compound	system	method	remark	result
amorphous gallium-zinc oxide (1:5 Ga:Zn)	Zn atom (bonded to 5 O; 2.36 Å from the defect) at an O vacancy holding two H (charge +2; as one H on metal and a hydroxyl; the missing O was bonded to 4 Zn; nearest metals Zn at 1.9 Å, Zn at 1.9 Å, Zn at 2.3 Å, Zn at 2.9 Å and Zn at 3.1 Å)	HSE06 on r²SCAN geometries	such values missed their lab check; a learned potential made the glass	quadrupole coupling C_Q of ⁶⁷Zn -37.4 MHz
amorphous In-Ga-Zn oxide (In:Ga:Zn = 3:1:2)	Zn atom (with a share of the trapped electrons; neighbours O at 1.99, 2.01 and 2.08 Å; nearest metal In at 2.69 Å; 1.78 Å from the defect) at an O vacancy holding one H (charge -1; as H on metal; the missing O was bonded to 1 In and 2 Zn; nearest metals Zn at 1.8 Å, In at 1.9 Å, Zn at 1.9 Å, In at 3.1 Å and Ga at 3.5 Å)	LAK on r²SCAN geometries	such values missed their lab check; a learned potential made the glass; it may ionize in a larger cell; metals trap two of the electrons, and in HSE06 such forms are almost never as stable as charge +1	quadrupole coupling C_Q of ⁶⁷Zn -13.0 MHz; field-gradient asymmetry η 0.76
amorphous indium-zinc oxide (1:3 In:Zn)	Zn atom (bonded to 4 O at 1.95 to 1.99 Å), defect-free, quenched sample 6	LAK on r²SCAN geometries	such values missed their lab check; a learned potential made the glass; the sign means little, as η is near 1	quadrupole coupling C_Q of ⁶⁷Zn 12.1 MHz
amorphous Ga-Zn oxide (Ga:Zn = 1:2)	Zn atom (bonded to 4 O; to 5 O without the defect; 2.87 Å from the defect) at interstitial H (charge -1; as H on metal; nearest metals Zn at 1.6 Å, Zn at 1.7 Å, Zn at 2.9 Å, Zn at 3.1 Å and Ga at 3.2 Å)	r²SCAN	such values missed their lab check; a learned potential made the glass; usually not the lowest form at this charge	quadrupole coupling C_Q of ⁶⁷Zn 9.5 MHz; field-gradient asymmetry η 0.86
amorphous gallium-zinc oxide (2:1 Ga:Zn)	Zn atom (bonded to 4 O; 2.52 Å from the defect) at interstitial H (charge +1; as a hydroxyl; nearest metals Zn at 2.3 Å, Ga at 2.4 Å, Zn at 2.5 Å, Ga at 2.7 Å and Ga at 3.2 Å)	LAK on r²SCAN geometries	such values missed their lab check; a learned potential made the glass; includes a lasting rearrangement of the glass	quadrupole coupling C_Q of ⁶⁷Zn 28.9 MHz
amorphous In-Ga-Zn oxide (In:Ga:Zn = 1:1:2)	Zn atom (with a share of the trapped electrons; neighbours O at 1.96, 2.01 and 2.10 Å; nearest metal In at 2.75 Å; 1.94 Å from the defect) at an O vacancy with one H 4.3 Å away (charge -1; as H on metal; the missing O was bonded to 2 In and 2 Zn; the metals nearest to the vacant site are In at 1.7 Å, Zn at 1.9 Å, Zn at 2.0 Å, Zn at 2.6 Å and Zn at 3.3 Å)	HSE06 on r²SCAN geometries	such values missed their lab check; a learned potential made the glass; it may ionize in a larger cell; metals trap two of the electrons, and in HSE06 such forms are almost never as stable as charge +1; includes a lasting rearrangement of the glass	quadrupole coupling C_Q of ⁶⁷Zn 14.0 MHz; field-gradient asymmetry η 0.73
amorphous indium-zinc oxide (1:5 In:Zn)	Zn atom (bonded to 4 O; 3.93 Å from the defect) at an O vacancy (charge +2; the missing O was bonded to 4 Zn; nearest metals Zn at 2.0 Å, Zn at 2.1 Å, Zn at 2.3 Å, Zn at 2.5 Å and Zn at 3.3 Å)	r²SCAN	such values missed their lab check; a learned potential made the glass; includes a lasting rearrangement of the glass	quadrupole coupling C_Q of ⁶⁷Zn -26.8 MHz; field-gradient asymmetry η 0.24
amorphous Ga-Zn oxide (Ga:Zn = 1:1)	Zn atom (bonded to 4 O; 3.41 Å from the defect) at an O vacancy (charge +2; the missing O was bonded to 2 Ga and 1 Zn; nearest metals Ga at 1.6 Å, Ga at 2.0 Å, Zn at 2.0 Å, Zn at 3.0 Å and Zn at 3.4 Å)	LAK on r²SCAN geometries	such values missed their lab check; a learned potential made the glass; includes a lasting rearrangement of the glass	quadrupole coupling C_Q of ⁶⁷Zn -13.1 MHz